DFT results

PET-MAD-S 1.6 (machine-learned potential) run on AlIn4P2Sb3 [C2], (1 0 0) slab, film 9.7 angstroms in thickness finished: surface energy γ = 0.74 J/m2
HSE06 hybrid DFT run on IrMo3Pt2 [P2/m], (1 0 0) slab, film 9.7 angstroms in thickness (remark: doubtful: it includes the strain energy of another functional's geometry) finished: surface energy γ = 2.73 J/m2
SOGGA run on MgNi3 [P63/mmc], (0001) surface, 8.2 Å film (remark: doubtful: it includes the strain energy of another functional's geometry) finished: surface energy γ = 1.94 J/m2
GGA-PBEsol run on Cd2MgS5Zn2 [Imm2], (0 1 0) slab, film 7.9 angstroms in thickness finished: surface energy γ = 0.49 J/m2
PET-OMAD-S (machine-learned potential) run on GaNNb2 [P63/mmc], (11-20) slab, film 7.8 angstroms in thickness finished: surface energy γ = 2.02 J/m2
HSE06 hybrid DFT run on Hf3Mn2Pd [P4/mmm], (1 1 0) slab, film 4.5 angstroms in thickness (remark: doubtful: it includes the strain energy of another functional's geometry) finished: surface energy γ = 1.23 J/m2
SevenNet-l3i5 (machine-learned potential) run on NiV2Se4 [C2/m], (010) surface, 5.0 Å film finished: surface energy γ = 0.43 J/m2
r²SCAN-L run on CaLaCo4Ge4 [P4/mmm], (101) surface, 14.8 Å film (remark: doubtful: it includes the strain energy of another functional's geometry) finished: surface energy γ = 1.41 J/m2
PBEsol+SOC run on scheelite GdO4V, (0 0 1) slab, film 5.6 angstroms in thickness finished: surface energy γ = 0.70 J/m2
HSE06 hybrid DFT run on CPRu2Y [Cmcm], (1 0 0) slab, film 5.6 angstroms in thickness (remark: doubtful: it includes the strain energy of another functional's geometry) finished: surface energy γ = 2.26 J/m2
SevenNet-0 (machine-learned potential) run on NbNiO4 [C2/m], (0 0 1) slab, film 18.4 angstroms in thickness finished: surface energy γ = 0.65 J/m2
HISS run on Nb2Sn3 [Cmce], (001) surface, 7.1 Å film (remark: doubtful: it includes the strain energy of another functional's geometry) finished: surface energy γ = 1.54 J/m2
DFT-LDA run on Al2Cu [P21/m], (010) surface, 9.7 Å film (remark: doubtful: it includes the strain energy of another functional's geometry) finished: surface energy γ = 1.16 J/m2
r²SCAN+rVV10 run on CuMoO4 [Cmcm], (1 1 0) slab, film 9.6 angstroms in thickness finished: surface energy γ = 2.37 J/m2
HSE06 hybrid DFT run on Zr4C3P [R-3m], (11-20) surface, 8.4 Å film (remark: doubtful: it includes the strain energy of another functional's geometry) finished: surface energy γ = 2.87 J/m2
GGA-PBEsol run on Hf2In3Mg [Cmmm], (1 0 0) slab, film 8.3 angstroms in thickness finished: surface energy γ = 1.53 J/m2
CHGNet 0.3.0 (machine-learned potential) run on Mn2PuSi2 [I4/mmm], (1 0 0) slab, film 3.8 angstroms in thickness finished: surface energy γ = 1.42 J/m2
r2SCAN meta-GGA run on W2P3 [C2/m], (100) surface, 10.4 Å film finished: surface energy γ = 1.11 J/m2
r2SCAN meta-GGA run on Nb4Sn2V [R-3m], (0001) slab, film 13.1 angstroms in thickness finished: surface energy γ = 2.63 J/m2
r2SCAN meta-GGA run on Hf2ZrTiN4 [C2/m], (010) surface, 4.7 Å film finished: surface energy γ = 3.04 J/m2
SOGGA run on ScRu4Sn3 [I4/mmm], (100) surface, 11.2 Å film (remark: doubtful: it includes the strain energy of another functional's geometry) finished: surface energy γ = 1.92 J/m2
GGA-PBEsol run on MoNiSi [Pnma], (1 0 0) slab, film 6.0 angstroms in thickness (remark: doubtful: this method may have relaxed the cell to another structure than the given one) finished: surface energy γ = 3.17 J/m2
HSE06 hybrid DFT run on BaO3Pd [C2/m], (1 0 0) slab, film 9.7 angstroms in thickness finished: surface energy γ = 0.42 J/m2
BEEF-vdW run on PdV [P4/nmm], (0 0 1) slab, film 17.8 angstroms in thickness finished: surface energy γ = 1.47 J/m2
r²SCAN+D3(BJ)-ATM run on CuGa5Ti4 [P4/m], (1 0 1) slab, film 13.1 angstroms in thickness finished: surface energy γ = 2.40 J/m2
GGA-PBEsol run on Ag2B2SSe3 [C2], (100) surface, 13.5 Å film finished: surface energy γ = 0.53 J/m2
GGA-PBEsol run on HfNi2B2 [I4/mmm], (100) surface, 8.5 Å film finished: surface energy γ = 3.38 J/m2
r2SCAN meta-GGA run on AgSr2Zn [Amm2], (0 1 0) slab, film 4.5 angstroms in thickness finished: surface energy γ = 0.57 J/m2
HISS run on CrV5W2 [I4/mmm], (1 0 0) slab, film 8.5 angstroms in thickness (remark: doubtful: it includes the strain energy of another functional's geometry) finished: surface energy γ = 3.19 J/m2
DFT-LDA run on BaCuGa3 [I4mm], (1 0 0) slab, film 8.8 angstroms in thickness (remark: doubtful: it includes the strain energy of another functional's geometry) finished: surface energy γ = 0.98 J/m2
r2SCAN meta-GGA run on B2W [R-3m], (11-20) slab, film 9.0 angstroms in thickness finished: surface energy γ = 3.06 J/m2
GGA-PBEsol run on Sc2Fe3Al [P63/mmc], (10-10) surface, 4.3 Å film finished: surface energy γ = 2.00 J/m2